At the DFT (PBEsol) level, TaNbAl6 (space group P4/mmm) (+1% biaxial strain in the (001) plane, other dimensions held) shows a density of states N(E) averaged over approximately E_F ± 0.2 eV of 0.137 states/eV per atom, a strain energy E_s of 3.297 meV/atom and a mean biaxial stress (tension positive) of 3.424 GPa.

According to rev-vdW-DF2, Ti₂NiCu (space group #11) has a density of states N(E) averaged over approximately E_F ± 0.2 eV of 0.651 states/eV per atom.

According to DFT (PBEsol), Ta2ReRu (space group Fm-3m) has a density of states N(E) averaged over approximately E_F ± 0.2 eV of 0.648 states/eV per atom and an avg. Fermi velocity v_F of 4.622 10⁵ m/s.

According to DFT-LDA, YMo₄N₅ (space group #123) (uniaxially strained by +3% along [001]) has a density of states N(E) averaged over approximately E_F ± 0.2 eV of 0.763 states/eV per atom.

At the DFT (PBEsol) level, antiperovskite ZnCNi₃ shows a density of states N(E) averaged over approximately E_F ± 0.2 eV of 0.836 states/eV per atom.

At the WC level, BaFeO₃ (space group #221) shows a density of states N(E) averaged over approximately E_F ± 0.2 eV of 0.225 states/eV per atom, a near-E_F spin polarization of -25.54 % and a highest spin magnetic moment among all atomic sites of 2.798 μB.

According to DFT (PBE), Ti₃Co₃GeSi₂ (space group #174) has a density of states N(E) averaged over approximately E_F ± 0.2 eV of 0.805 states/eV per atom, a near-E_F spin polarization of 4.36 % and a highest spin magnetic moment among all atomic sites of 0.118 μB.

According to DFT-LDA, gamma-MoC (space group #187) (at a pressure of 9 GPa) has a density of states N(E) averaged over approximately E_F ± 0.2 eV of 0.203 states/eV per atom and an avg. Fermi velocity v_F of 5.893 10⁵ m/s.

At the r²SCAN+rVV10 level, PtBi2 (space group I4/mmm) (+2% biaxial strain in the (001) plane) shows a density of states N(E) averaged over approximately E_F ± 0.2 eV of 0.427 states/eV per atom and a mean biaxial stress (tension positive) of 1.656 GPa.

At the DFT (PBEsol) level, Ag₃CuNi₂Sn₂ (space group #115) (under biaxial strain of -0.8% in the (001) plane) shows a density of states N(E) averaged over approximately E_F ± 0.2 eV of 0.443 states/eV per atom, a strain energy E_s of 0.525 meV/atom and a mean biaxial stress (tension positive) of -0.751 GPa.

According to revPBE, AuAgIn (space group #194) (in the AuNiIn lattice) has a density of states N(E) averaged over approximately E_F ± 0.2 eV of 0.156 states/eV per atom.

At the r²SCAN+rVV10 level, Hf₂NbCr₂N₅ (space group #160) (under biaxial strain of -3% in the (0001) plane) shows a density of states N(E) averaged over approximately E_F ± 0.2 eV of 0.309 states/eV per atom, a near-E_F spin polarization of 6.42 % and a highest spin magnetic moment among all atomic sites of 2.563 μB.

At the DFT-LDA level, C15 LaNi2 (space group Fd-3m) shows a density of states N(E) averaged over approximately E_F ± 0.2 eV of 0.551 states/eV per atom.

At the DFT-LDA level, MoNb₂N₃ (space group #164) shows a density of states N(E) averaged over approximately E_F ± 0.2 eV of 0.557 states/eV per atom.

According to r2SCAN meta-GGA, CoPt₂Al₂ (space group #44) has a density of states N(E) averaged over approximately E_F ± 0.2 eV of 0.581 states/eV per atom.

According to optB88-vdW, SrCd₂S₃ (space group #65) has a density of states N(E) averaged over approximately E_F ± 0.2 eV of 0.143 states/eV per atom.

According to r2SCAN meta-GGA, GdPtHgZn (space group #216) has a density of states N(E) averaged over approximately E_F ± 0.2 eV of 0.519 states/eV per atom, an avg. Fermi velocity v_F of 7.505 10⁵ m/s, a near-E_F spin polarization of 3.36 % and a highest spin magnetic moment among all atomic sites of 7.073 μB.

At the DFT-LDA level, PtCuAl₂ (space group #99) shows a density of states N(E) averaged over approximately E_F ± 0.2 eV of 0.330 states/eV per atom and an avg. Fermi velocity v_F of 8.046 10⁵ m/s.

As measured, Mn0.50Zn0.50 (alloy, β1, CsCl type, Pm-3m) has an ordered moment of 3.4 μB (for Mn, canted, total Mn moment, neutron diffraction). At the revPBE level, MnZn (space group Pm-3m) (remark: not the ground state) shows a density of states N(E) averaged over approximately E_F ± 0.2 eV of 0.723 states/eV per atom, an avg. Fermi velocity v_F of 3.373 10⁵ m/s, a near-E_F spin polarization of -38.00 % and a highest spin magnetic moment among all atomic sites of 3.324 μB.

At the DFT (PBEsol) level, Mo3Ag (space group Pm-3m) (on the lattice of Mo3Ni) shows a density of states N(E) averaged over approximately E_F ± 0.2 eV of 0.543 states/eV per atom, an avg. Fermi velocity v_F of 6.991 10⁵ m/s, a direction-averaged Drude plasma frequency of 7.485 eV and a product of resistivity and electron mean free path, averaged over directions of 6.771 10⁻¹⁶ Ω m².

According to DFT (PBE), LaVZn₂ (space group #123) (remark: not the ground state; doubtful) has a density of states N(E) averaged over approximately E_F ± 0.2 eV of 0.923 states/eV per atom.

At the MS2 level, PtGe (space group P63/mmc) shows a density of states N(E) averaged over approximately E_F ± 0.2 eV of 0.453 states/eV per atom and an avg. Fermi velocity v_F of 7.878 10⁵ m/s.

According to DFT (PBE), AuZnP₃ (space group #12) (uniaxially strained by +3% along [100]) has a density of states N(E) averaged over approximately E_F ± 0.2 eV of 0.217 states/eV per atom.

According to DFT (PBE), NbTiO₄ (space group #119) (in the NbWO₄ lattice) has a density of states N(E) averaged over approximately E_F ± 0.2 eV of 0.549 states/eV per atom.